DFT results

Task: estimate the HSEsol result for the (101) facet of tetragonal LaRhSb2 [P4/nmm] (film thickness 12.0 Å) (remark: doubtful: it includes the strain energy of another functional's geometry).
Answer: surface energy σ 0.8 J/m2

Task: estimate the HSE12 result for the (100) facet of monoclinic In2AlAs3 [C2] (film thickness 18.9 Å) (remark: doubtful: it includes the strain energy of another functional's geometry).
Answer: surface energy σ 0.7 J/m2

Task: estimate the hybrid DFT (HSE06) result for the (110) facet of monoclinic Sr4Mg3Zn2 [C2/m] (film thickness 17.0 Å) (remark: doubtful: it includes the strain energy of another functional's geometry).
Answer: surface energy σ 0.6 J/m2

Task: estimate the DFT (r2SCAN) result for the (100) facet of tetragonal ordered Sc0.25In0.5Al0.25N [I-4] (film thickness 12.0 Å).
Answer: surface energy σ 3.0 J/m2

Task: estimate the MACE-MPA-0 (machine-learned potential) result for the (100) facet of monoclinic InMnF3 [C2/m] (film thickness 10.8 Å) (remark: not the ground state).
Answer: surface energy σ 0.2 J/m2

Task: estimate the DFT (r2SCAN) result for the (110) facet of tetragonal Ti2NbSb [P4/mmm] (film thickness 7.3 Å).
Answer: surface energy σ 1.5 J/m2

Task: estimate the hybrid DFT (HSE06) result for the (010) facet of orthorhombic ordered In0.5Al0.5N [Pna21] (film thickness 10.0 Å).
Answer: surface energy σ 1.9 J/m2

Q: What does rev-vdW-DF2 give for the (100) facet of tetragonal YPd2Sn2 [P4/nmm] (film thickness 4.4 Å) (remark: doubtful: it includes the strain energy of another functional's geometry)?
A: The surface energy σ is 0.9 J/m2.

Q: What does AM05 give for the (101) surface of ZrCo2Ni4 [I4/mmm] (7.3 Å film) (remark: doubtful: it includes the strain energy of another functional's geometry)?
A: The surface energy σ is 2.9 J/m2.

Q: What does SCAN+rVV10 give for the (110) facet of orthorhombic YSc4Hf [Amm2] (film thickness 8.3 Å) (remark: doubtful: it includes the strain energy of another functional's geometry)?
A: The surface energy σ is 1.5 J/m2.

Task: estimate the MS-PBEl result for the (100) surface of Ta2Au [Fmmm] (9.1 Å film) (remark: doubtful: it includes the strain energy of another functional's geometry).
Answer: surface energy σ 2.4 J/m2

Task: estimate the hybrid DFT (HSE06) result for the (100) facet of orthorhombic HfAuN [Pmmn] (film thickness 9.2 Å) (remark: doubtful: it includes the strain energy of another functional's geometry).
Answer: surface energy σ 1.6 J/m2

Q: What does DFT (LDA) give for the (100) facet of tetragonal Ru2CuAl3 [P4/nmm] (film thickness 8.5 Å) (remark: doubtful: it includes the strain energy of another functional's geometry)?
A: The surface energy σ is 2.3 J/m2.

Q: What does DFT (PBEsol) give for the (001) facet of monoclinic Nb2WMo8 [C2/m] (film thickness 6.8 Å)?
A: The surface energy σ is 3.4 J/m2.

Task: estimate the SevenNet-0 (machine-learned potential) result for the (110) facet of cubic TaNbMoMn [F-43m] (film thickness 6.6 Å).
Answer: surface energy σ 2.6 J/m2

Task: estimate the PET-OMat-S (machine-learned potential) result for the (110) surface of Ba2PN3 [Cmcm] (10.9 Å film).
Answer: surface energy σ 0.6 J/m2